First-principles data

We ran r2SCAN+D3(BJ) on Hf2S2Se4V [P3m1] (using the Hf2ZrS2Se4 cell parameters) and found that its mean NN distance is 2.581 angstrom and its V-site bond length averaged over the 6 nearest neighbours is 2.519 angstrom.

When Sr2ScAgO4 [P4/mmm] (on the lattice of Ba2ScAgO4) is calculated with HSE06, the mean NN distance is 2.204 angstrom and the Sr-site bond length averaged over the 8 nearest neighbours is 2.815 angstrom.

When zinc-blende HgSe [F-43m] (+2% biaxial strain in the (110) plane, other dimensions held) is calculated with r2SCAN, the mean NN distance is 2.711 angstrom, the minimum first-shell distance around Se is 2.711 angstrom and the longest center-to-vertex distance in the Se coordination polyhedron is 2.716 angstrom.

When mercuric chloride [P3m1] (using the HgBr2 cell parameters) is calculated with r2SCAN+rVV10, the mean NN distance is 2.718 angstrom and the Cl-site bond length averaged over the 3 nearest neighbours is 2.719 angstrom.

When SrAu2SiSSe3 [P1] (on the lattice of SrAg2SiSSe3) is calculated with r2SCAN, the mean NN distance is 2.403 angstrom and the Au-site bond length averaged over the 5 nearest neighbours is 2.733 angstrom.

When α-platinum dioxide [P63mc] (under biaxial strain of +2% in the (0001) plane, other dimensions fixed) is calculated with r2SCAN+D3(BJ), the mean NN distance is 2.050 angstrom, the minimum first-shell distance around Pt is 2.050 angstrom and the longest center-to-vertex distance in the Pt coordination polyhedron is 2.051 angstrom.

We ran r2SCAN on the hafnium zirconium vanadium nitride Hf2ZrVN4 [Pmmm] (using the Hf2ZrTiN4 cell parameters) and found that its mean NN distance is 2.216 angstrom and its V-site bond length averaged over the 6 nearest neighbours is 2.217 angstrom.

When GeH2Se [Cm] (using the GeSH2 cell parameters) is calculated with r2SCAN+rVV10, the mean NN distance is 1.612 angstrom and the Se-site bond length averaged over the 3 nearest neighbours is 2.478 angstrom.

When the potassium lithium oxide KLiO [Cmce] (sheared by +1.5% between the [100] and [010] axes) is calculated with r2SCAN, the mean NN distance is 2.171 angstrom, the minimum first-shell distance around K is 2.795 angstrom and the longest center-to-vertex distance in the K coordination polyhedron is 3.465 angstrom.

We ran r2SCAN on B-vanadium pentoxide [C2/c] (sheared by +3% between the [001] and [010] axes) and found that its mean NN distance is 1.688 angstrom, its minimum first-shell distance around O is 1.615 angstrom and its longest center-to-vertex distance in the O coordination polyhedron is 1.791 angstrom.

We ran r2SCAN on C4Nb2SiTi [P3m1] (sheared by +4.5% between the [1-100] and [0001] axes) and found that its mean NN distance is 1.993 angstrom, its minimum first-shell distance around Nb is 2.056 angstrom and its longest center-to-vertex distance in the Nb coordination polyhedron is 2.087 angstrom.

We ran r2SCAN on the tin tantalum fluoride SnTaF6 [Fm-3m] (using the FeTaF6 cell parameters) and found that its mean NN distance is 1.922 angstrom and its Sn-site bond length averaged over the 6 nearest neighbours is 2.121 angstrom.

When WC-type MoN [P-6m2] (+1.5% shear strain between [1-100] and [11-20]) is calculated with r2SCAN, the mean NN distance is 2.172 angstrom, the minimum first-shell distance around N is 2.172 angstrom and the longest center-to-vertex distance in the N coordination polyhedron is 2.186 angstrom.

When Cd4S3SeTe2Zn2 [C2] (under biaxial strain of -4.5% in the (001) plane, other dimensions fixed) is calculated with HSE06, the mean NN distance is 2.456 angstrom, the minimum first-shell distance around Se is 2.437 angstrom and the longest center-to-vertex distance in the Se coordination polyhedron is 2.578 angstrom.

We ran r2SCAN on Ba6Bi3IBr2 [C2/m] (on the lattice of Sr6Bi3IBr2) and found that its mean NN distance is 3.359 angstrom and its Ba-site bond length averaged over the 6 nearest neighbours is 3.400 angstrom.

When Ra2YSbO6 [Immm] (on the lattice of Ra2YBiO6) is calculated with PBEsol, the mean NN distance is 2.267 angstrom and the Sb-site bond length averaged over the 6 nearest neighbours is 2.040 angstrom.